Simulation summary

Sr2ScTaO6 (P4/mmm) by RPBE → calculated smallest direct gap 1.577 eV
tetragonal PbMg2PBr3 (P4/mmm, #123) by LDA → energy of formation -1.00 eV per atom
orthorhombic MnS (Cmc2_1, #36) by revPBE → largest spin moment on one atom 3.849 μB [measured: MnS (α, Fm-3m): ordered moment = 5 μB (for Mn, low temperature, neutron diffraction)]
Sn2GeSe6, freestanding sheet, biaxially strained in plane by +6% by PET-OMat-S (machine-learned potential) → lowest optical phonon at the zone centre (negative if imaginary) 56.13 cm⁻¹
trigonal ZrTaSe4 (P-3m1, #164) by PET-OMat-S (machine-learned potential) (remark: doubtful: it includes the strain energy of another functional's geometry) → energy of formation -0.96 eV per atom
MgGeO3 (R32) by rigid-ion Morse (force field) → elastic constant C44 87.82 GPa, Poisson's ratio (Hill average) 0.289, longitudinal speed of sound in a polycrystal 8.143 km/s, transverse speed of sound in a polycrystal 4.433 km/s, elastic Debye temperature 688.2 K [measured: MgGeO3 (ilmenite structure, R-3): longitudinal speed of sound = 7.97 km/s (polycrystal), transverse speed of sound = 4.21 km/s (polycrystal)]
Si7C3 (R3m) by revTPSS → density of states within about 0.2 eV of the Fermi level 0.210 states/eV per atom
IrPdNi2Si2Ge2 (Pm), +1.5% biaxial strain in the (001) plane by PBEsol → longest distance from Si to its first shell of neighbours 2.795 Å, strain normal to the (001) plane -1.545 %